Q: What does r²SCAN give for a GeNiPtSi(010) slab in P2_1/m (7.1 Å thick layer) (remark: doubtful: it includes the strain energy of another functional's geometry)?
A: The surface energy is 1.58 J/m².

Task: estimate the GGA-PBE result for an ordered Ta0.5Nb0.5P(010) slab in Imm2 (8.3 Å thick layer) (remark: doubtful: it includes the strain energy of another functional's geometry).
Answer: surface energy 2.78 J/m²

Q: What does GGA-PBEsol give for an Al2CoCu(100) slab in Pmn2_1 (6.2 Å thick layer)?
A: The surface energy is 1.67 J/m².

Task: estimate the r²SCAN result for a β-iron monoboride(001) slab in Pnma (5.9 Å thick layer) (remark: doubtful: it includes the strain energy of another functional's geometry).
Answer: surface energy 2.42 J/m²

Task: estimate the r2SCAN+D4 result for a wurtzite aluminum arsenide(10-10) slab (13.9 Å thick layer) (remark: doubtful: it includes the strain energy of another functional's geometry).
Answer: surface energy 0.87 J/m²

Q: What does GGA-PBE give for the (11-20) surface of MgZnO2 in R-3m (6.1 Å film)?
A: The surface energy is 1.66 J/m².

Task: estimate the GGA-PBEsol result for the (110) surface of LaNiSi in I41md (7.3 Å film) (remark: doubtful: it includes the strain energy of another functional's geometry).
Answer: surface energy 1.33 J/m²

Task: estimate the GGA-PBE result for an Au9HgSn2(100) slab in C2 (4.4 Å thick layer).
Answer: surface energy 0.61 J/m²